DFT results

We ran r2SCAN+rVV10 on C11H12N4O (space group C2/c) and found that its formation energy is -0.1 eV/atom.
When HgPd2PtO6 (space group Cmmm) is calculated with DFT-r2SCAN, the colour CIELAB (L*) is 74, the colour CIELAB (a*) is -3, the colour CIELAB (b*) is 7 and the colour CIELAB (C*) is 7.
We ran r2SCAN+U on Mn2Ga4O9 (space group C2/c) and found that its nearest neighbours (Ga–O) is 1.90 Å and its nearest neighbours (Mn–O) is 1.92 Å.
We ran r2SCAN+rVV10 on InSb3S6 (space group P2_1/m) and found that its elastic constant (C46) is 0.6 GPa.